Calculated properties

Q: What does transition-state theory on rev-vdW-DF2//r²SCAN+rVV10 give for bis(cyclopentadienyl)ruthenium adsorbed on a full inhibitor layer of butanethiol (bound by BuSH → C4H9S* + ½ H2; 5.7 per nm²), less one molecule per cell, on bare Ru(0001) (1.57 nm² cell) (remark: not checked against measurements; with estimated vibrations)?
A: The log10 of the rate constant of molecular desorption in s⁻¹ (150 °C) is 12.5.

Task: estimate the r2SCAN result for Pd at the Cu/TaN coincidence phase boundary, (111) plane of Cu against the Ta-terminated (0001) plane of WC-type TaN (solute on the most open Cu site, one per 0.66 nm², 4:3 cell match, 30° rotation, TaN strain -0.6% and -0.6%) (remark: not checked against measurements; an idealized interface, with no sites tried inside the TaN).
Answer: segregation energy from a substitutional site in bulk Cu (negative if bound) -0.18 eV

Q: What does r²SCAN+rVV10 give for one H2 molecule in TiSi₂O₆ in the amorphous state (diffusion bottleneck of a single cell, in an Ti1Si7O8 ring, centered 1.78 Å from the closest atom of the guest-free glass, closest contact d(H–O) = 2.24 Å) (remark: not checked against measurements; a learned potential made the glass)?
A: The barrier to permeation (highest point of the easiest path through the glass, relative to the free gas) is 0.32 eV, the barrier to diffusion (highest point of the easiest path through the glass, relative to the lowest site) is 0.47 eV and the zero-point correction to the barrier to permeation is 0.11 eV.

Task: estimate the r²SCAN + Landauer transport result for Ta substituting for Al at the Σ3 (112)[1-10] symmetric tilt grain boundary in CsCl-type RuAl (1.15 solute atoms per nm²) (remark: this method missed its lab check on pure metals' clean boundaries; may not be converged).
Answer: specific resistance added to the clean boundary's 0.034 fΩ m², specific resistance 0.689 fΩ m², mean electron reflection probability 48.4 % and Landauer conductance per area 0.7023 ×10¹⁵ S/m²

Q: What does RPBE//rev-vdW-DF2 give for the reaction MoCpN* → MoN* + (Cp)* on Mo/N-terminated β-Mo2N(001) (remark: DFT didn't follow the whole path)?
A: The activation barrier from the adsorbed reactant is 1.45 eV.

Q: What does DD-PBE0 give for an O vacancy holding two H in amorphous In-Ga-Zn oxide (In:Ga:Zn = 4:2:3) (mean over sites) (remark: a learned potential made the glass; not checked against measurements)?
A: The transition level below conduction band (+2/0) is -0.44 eV and the transition level below conduction band (+2/0, after any downhill hop at each charge) is -0.39 eV.

Task: estimate the HSE06 ΔSCF on r²SCAN geometries result for a Ga atom (with a share of the trapped electrons; neighbours O at 1.84, 1.88 and 1.88 Å; nearest metal In at 2.64 Å; 4.38 Å from the defect) at an O vacancy holding one H (charge -1; as H on metal; the missing O was bonded to 1 In, 1 Ga and 2 Zn; nearest metals Zn at 1.7 Å, Ga at 2.0 Å, Zn at 2.3 Å, In at 2.5 Å and Zn at 3.2 Å) in low-density a-InGaZnO₄ (ρ = 4.75 g/cm³) (remark: not checked against measurements; a learned potential made the glass; it may ionize in a larger cell; metals trap two of the electrons, and in HSE06 such forms are almost never as stable as charge +1; without the cell's charged background, about 0.2 eV higher per unit of positive charge).
Answer: core-level Ga 2p binding-energy shift (relative to its element's mean in the defect-free film) -1.12 eV

Task: estimate the rev-vdW-DF2 result for Ta((CH3)3CN)(N(CH3)2)N adsorbed on N-terminated ε-TaN(10-11).
Answer: shortest bond from adsorbate Ta to surface N 2.18 Å, shortest bond from adsorbate Ta to surface Ta 2.79 Å, shortest bond from adsorbate C to surface Ta 2.76 Å, shortest bond from adsorbate H to surface Ta 2.19 Å, shortest bond from adsorbate N to surface Ta 2.06 Å and longest C-C bond length within the adsorbate 1.55 Å

Task: estimate the r²SCAN+rVV10 result for the 6-cation-layer free-standing (101̄0) slab of hexagonal wurtzite ZnO (P63mc) (2×1 slab model with a 34 Å² cross section, 2 HCl added to each of its two faces) (remark: not checked against measurements).
Answer: polar displacement in the film's middle as a share of the bulk's (along the bulk's direction) 100 %, polar displacement of the cations relative to the anions in the film's middle (in-plane magnitude) 0.622 Å and polar displacement of the cations relative to the anions in the film's middle (out-of-plane magnitude) 0.000 Å

Q: What does rev-vdW-DF2 give for the cyclo-C(CH₂CH₃)(O)CHCHCHCH adsorption structure on Rh(111)?
A: The net Bader charge on the adsorbate is -0.51 e, the work function change on adsorption (one adsorbate per 1.01 nm²) is -0.77 eV and the highest harmonic wavenumber of the adsorbate is 3055 cm-1.

Q: What does RPBE//rev-vdW-DF2 give for CH₃OH adsorbed on the Co/Si-terminated CoSi(100) surface (remark: the same calculation in rev-vdW-DF2 missed its lab check)?
A: The adsorption energy (negative if bound) is -0.27 eV and the formation energy (against CH4(g), H2O(g) and H2(g)) is 1.02 eV.

Q: What does r²SCAN+rVV10 give for Co replacing Mo in rhombohedral molybdenum disulfide?
A: The Bader charge of the Co atom (defect charge -2) is 0.91 e.

Q: What does scalar-relativistic r²SCAN give for an isolated Cl⁰–Br⁰ atom pair (lowest electronic state found, interaction energy divided by the bare nuclear Coulomb repulsion) (remark: not checked against measurements)?
A: The screening function (0.2 Å apart) is 0.257, the screening function (0.25 Å apart) is 0.197, the screening function (0.3 Å apart) is 0.153, the screening function (0.35 Å apart) is 0.123, the screening function (0.4 Å apart) is 0.101 and the screening function (0.45 Å apart) is 0.0838.

Q: What does r²SCAN+rVV10 with PBEsol's Born charges and ε∞ give for TiO₂:Mg (rutile, 1 Mg_Ti + 1 V_O in 8 f.u.) (most stable configuration found, pseudomorphic (110) film on IrO₂, Cm symmetry, parent rutile axes a ≤ b, monodomain, 0 K, fixed strain) (remark: this method missed its lab check; functionals disagree on whether it's polar; for one orientation of the dopants; the cell is polar, so this may be a frozen ferroelectric's response; undoped rutile TiO2 comes out much too soft)?
A: The permittivity between fields of ±1 MV/cm (normal to the film) is 75.6, the polarization induced by 1 MV/cm (normal to the film, in the stiffer sense) is 6.38 μC/cm² and the energy density stored at 1 MV/cm (normal to the film, in the stiffer sense) is 3.14 J/cm³.

Task: estimate the harmonic transition-state theory on optB88-vdW//rev-vdW-DF2 result for the elementary step SiCl₃I* → SiCl₂I* + Cl* on the Si-terminated (011) surface of IrSi (axes b < a < c) (remark: the same calculation in rev-vdW-DF2 missed its lab check on barriers; further bonds break past the saddle).
Answer: log10 of the forward rate constant in s⁻¹ (200 °C) 6.1, log10 of the forward rate constant in s⁻¹ (300 °C) 7.2, log10 of the forward rate constant in s⁻¹ (400 °C) 8.0, log10 of the backward rate constant in s⁻¹ (300 °C, per site at unit coverages) -7.5 and log10 of the reaction probability per collision from the gas (300 °C) -3.7

Task: estimate the RPBE ΔSCF on r²SCAN+rVV10 geometries result for a C atom (bonded to 2 H and 2 C; the lower in binding energy of 2 such) of gaseous butanethiol (BuSH) (isolated molecule).
Answer: core-level C 1s binding energy (from the vacuum level, calibrated to one measured line) 290.59 eV and core-level C 1s binding-energy shift (relative to C bonded to 4 H in gaseous CH4) -0.25 eV